CdAl4O7 (C2/c); HSE06@PBE; theoretical widest gap near the Fermi level 4.860 eV; theoretical gap between filled and empty levels 4.860 eV
Zn6S2SeTe3 (#156); HSE06@PBE; theoretical widest gap near the Fermi level 1.201 eV; theoretical gap between filled and empty levels 1.201 eV
(11-20) Ge3Si surface (#156), hydrogen-terminated film, 8.0 Å thick; HSE; theoretical smallest direct gap 2.365 eV
(100) Ca2Rb4CsAs3 surface (#139), 10.9 Å slab; PET-OMat-S (machine-learned potential); surface energy 0.18 J/m²
HfZr2Ti2N5 (Immm); GGA-PBEsol; density of states within about 0.4 eV of the Fermi level 0.393 states/eV per atom; energy of mixing from HfZr4N5 and HfTi4N5 in the Immm structure 38.08 meV/atom
MgZnCdO3 (Cm); r²SCAN; highest zone-centre vibration of the computed cell 584.6 cm⁻¹; energy of mixing from MgZn2O3 and MgCd2O3 in the P3m1 structure 0.832 meV/atom
Se5S (#5); PBE+D3(BJ); hole mass (harmonic mean over directions) 0.302 m_e; shear modulus (Hill average) 16.34 GPa; Young's modulus (Hill average) 40.20 GPa; highest zone-centre vibration of the computed cell 295.9 cm⁻¹; Poisson's ratio (Hill average) 0.230
(110) tetragonal GaAgS2 surface, 4.1 Å slab; PET-OMAD-S (machine-learned potential); surface energy 0.36 J/m²
Ru2BaP2 (#139); r²SCAN; density of states within about 0.2 eV of the Fermi level 0.311 states/eV per atom
Mo2W (#69); r²SCAN; volume 15.8 Å³ per atom
Sn2TiS3Se3 (#146), 2D form, 3 layers thick; r2SCAN+rVV10 (remark: doubtful); ionization potential 6.38 eV
zinc blende GaAs; PBE+D3; theoretical gap between filled and empty levels 0.034 eV
(11-20) NbZrC2 surface (#166), 8.0 Å slab; GGA-PBEsol; density of states within about 0.2 eV of the Fermi level 0.295 states/eV per atom
W3NbS8 (#8); PBE+D3(BJ); mean spacing of the layers 5.915 Å
orthorhombic ZnGeN2 (Pna21), (100) surface, 5.4 Å film; GGA-PBE; electron affinity 3.72 eV
Al4Ag3 (#139); EAM (force field); shear modulus (Hill average) 28.73 GPa; Young's modulus (Hill average) 77.95 GPa; elastic constant C11 131.9 GPa; elastic constant C12 59.52 GPa; elastic constant C13 78.00 GPa; elastic constant C33 120.2 GPa